Computed values

crystal & space group & case & method & remark & result & experimental value \\
\hline
ordered Sc$_{0.25}$Ga$_{0.5}$Al$_{0.25}$N & P3m1, #156 & - & DFT-PBEsol & - & average electron effective mass 0.24 m₀ & - \\
NiCu$_{2}$ & Cmcm, #63 & in the TiCu$_{2}$ lattice & DFT-r2SCAN & doubtful: the average over energy may be far from the value at the Fermi level itself, and can even change the other way & electronic density of states near the Fermi level (within about 0.4 eV) 0.957 states/eV per atom & - \\
RbNa$_{2}$Sc$_{3}$S$_{6}$ & Cm, #8 & - & HSE12 & - & calculated direct gap E$_{g}$,dir 3.755 eV; shear modulus (VRH average) 26.85 GPa; modulus of elasticity (Hill average) 68.84 GPa; ν$_{H}$ 0.282; isotropic aggregate V$_{P}$ 5.540 km/s; polycrystalline transverse sound velocity 3.054 km/s & - \\
LiHfRhPb & F$\bar{4}$3m, #216 & - & BLYP & - & average electron effective mass 0.73 m₀ & - \\
ScTiZn & P4/nmm & - & DFT-HSE06 & - & electronic density of states near the Fermi level (within about 0.2 eV) 0.367 states/eV per atom & - \\
Sn$_{2}$GeSe$_{2}$S & Cm, #8 & - & DFT-HSE06 & - & average electron effective mass 0.21 m₀ & - \\
Mg5CdS2Se4 & P1 & - & DFT-PBEsol & - & bulk modulus B$_{0}$ 51 GPa & - \\
Cs$_{2}$Pb$_{2}$O$_{3}$ & R$\bar{3}$m, #166 & - & MACE-MPA-0 (machine-learned potential) & - & lowest zone-centre optic mode frequency (negative when imaginary) -48.66 cm^-1 & - \\
Nb$_{2}$RuNiSn$_{2}$ & I$\bar{4}$2d, #122 & - & PET-OMat-S (machine-learned potential) & without LO-TO splitting & highest optical phonon frequency at Γ 235 cm^-1 & - \\
BaIr$_{2}$P$_{2}$ & I4/mmm, #139 & - & DFT-PBEsol & - & electronic density of states near the Fermi level (within about 0.2 eV) 0.516 states/eV per atom; ħω_p (directional average) 4.334 eV; Drude plasma frequency for light polarized in the basal plane 4.301 eV; Drude plasma frequency for light polarized along c 4.398 eV; directionally averaged resistivity–mean free path product 14.47 10⁻¹⁶ Ω m²; ab-plane ρ × λ 14.79 10⁻¹⁶ Ω m² & - \\
HfSi3O8 & Immm & - & DFT-PBEsol & - & shear modulus (VRH average) 148.2 GPa; modulus of elasticity (Hill average) 374.3 GPa; highest phonon frequency at q = 0 for the cell used in the calculation 941.6 cm^-1; ν$_{H}$ 0.263; isotropic aggregate V$_{P}$ 8.779 km/s; polycrystalline transverse sound velocity 4.977 km/s & - \\
Au2ZnAsS4 & I-42m & - & r2SCAN+SOC & doubtful: it includes the strain energy of another functional's geometry & ΔH$_{f}$ -0.10 eV per atom & - \\
ordered Ga$_{0.25}$Al$_{0.75}$As$_{0.25}$Sb$_{0.75}$ & Amm2, #38 & under 1 GPa pressure & PET-OMAD-S (machine-learned potential) & - & lowest zone-centre optic mode frequency (negative when imaginary) 43.73 cm^-1 & - \\
ZrTaW$_{2}$Si$_{2}$ & Fmm2, #42 & - & DFT-PBEsol & - & electronic density of states near the Fermi level (within about 0.2 eV) 0.756 states/eV per atom; shear modulus (VRH average) 114.8 GPa; modulus of elasticity (Hill average) 294.7 GPa; ν$_{H}$ 0.283; isotropic aggregate V$_{P}$ 5.540 km/s; polycrystalline transverse sound velocity 3.047 km/s & - \\
TaW$_{2}$MoP$_{4}$ & Amm2, #38 & - & DFT (LDA) & - & electronic density of states near the Fermi level (within about 0.2 eV) 0.377 states/eV per atom & - \\
MgRuO$_{4}$Cl & C2/m, #12 & - & DFT-HSE06 & - & total magnetic moment per atom 0.14 Bohr magnetons per atom & - \\
Ti2AgAl3 & R-3m & - & DFT (LDA) & doubtful: it includes the strain energy of another functional's geometry & ΔH$_{f}$ -0.29 eV per atom & - \\
ordered Ba$_{0.5}$Sr$_{1.5}$MgAs$_{2}$ & Cm, #8 & in the BaSr$_{3}$Mg$_{2}$P$_{4}$ lattice & DFT-r2SCAN & - & mean nearest-neighbour distance 2.814 Å; average distance from the As site to the atoms in its nearest-neighbour shell 2.913 Å & - \\
Zr$_{3}$C$_{2}$ & R$\bar{3}$c, #167 & - & DFT-HSE06 & - & calculated VBM–CBM gap 0.00 eV & - \\
SrScPt$_{2}$Ga$_{2}$ & P$\bar{3}$m1, #164 & - & PET-MAD-S 1.6 (machine-learned potential) & - & second-order elastic constant C$_{44}$ 25.76 GPa; ν$_{H}$ 0.325; isotropic aggregate V$_{P}$ 3.739 km/s; polycrystalline transverse sound velocity 1.905 km/s; elastic-constant Debye temperature T$_{D}$ 231.6 K & - \\
cubic InN & - & uniaxially strained by +1% along [110] & PBEsol on HSE06 bands+SOC & - & directionally averaged electron mobility at 300 K 11910 cm² V⁻¹ s⁻¹; electron mobility μ$_{e}$ in the loading direction at T = 300 K 11440 cm² V⁻¹ s⁻¹; average electron mobility perpendicular to the stress at 300 K 12150 cm² V⁻¹ s⁻¹ & unstrained InN (zincblende, F-43m): electron mobility = 220 cm²/(V s) (300 K) \\
ordered W$_{0.75}$Mo$_{1.25}$Ta & Imm2, #44 & - & AM05 & - & electronic density of states near the Fermi level (within about 0.4 eV) 0.513 states/eV per atom & - \\
Mn$_{2}$F$_{3}$I & Cm, #8 & - & DD-RSH-CAM & not the ground state & total magnetic moment per atom 1.67 Bohr magnetons per atom & - \\
K$_{3}$ScNb$_{2}$O$_{8}$ & P$\bar{3}$m1, #164 & - & AM05 & doubtful: it includes the strain energy of another functional's geometry & ΔH$_{f}$ -2.66 eV per atom & - \\
Hf$_{2}$Al & I4/mmm, #139 & - & revTPSS & - & ΔH$_{f}$ -0.26 eV per atom & - \\
ordered AlP$_{0.4}$As$_{0.2}$Sb$_{0.4}$ & R3m, #160 & - & MACE-MPA-0 (machine-learned potential) & - & mean atomic volume 24.5 Å³ per atom & - \\
ordered PtSi$_{0.75}$Ge$_{0.25}$ & Pm, #6 & uniaxially strained by -2% along [001] & DFT-PBEsol & - & electronic density of states near the Fermi level (within about 0.2 eV) 0.230 states/eV per atom; total energy per atom referenced to zero strain 3.444 meV per atom; uniaxial stress σ (positive in tension) -3.593 GPa & - \\
Sr$_{2}$NbO$_{4}$ & I4/mmm, #139 & uniaxially strained by -1% along [110] & DFT-HSE06 & - & calculated VBM–CBM gap 0.00 eV & - \\
HfMo$_{2}$C$_{3}$ & P$\bar{3}$m1, #164 & - & HISS+SOC & - & calculated VBM–CBM gap 0.00 eV & - \\
Ti$_{2}$GeO & R3m, #160 & - & DFT (LDA) & - & ΔH$_{f}$ -1.63 eV per atom & - \\
CdMnSn & P4/nmm, #129 & - & PBEsol+SOC & not the ground state & electronic density of states near the Fermi level (within about 0.4 eV) 0.709 states/eV per atom; maximum atom-resolved spin moment 3.402 μB; maximum magnitude of the site-projected orbital moment 0.013 μB & - \\
ZnIn$_{2}$TiO$_{6}$ & R3, #146 & - & G0W0+BSE & - & E$_{b}$ (lowest direct exciton) 0.451 eV; E$_{X}$ (lowest bright state) 3.391 eV; refractive index at 589 nm including excitonic effects 2.297 & - \\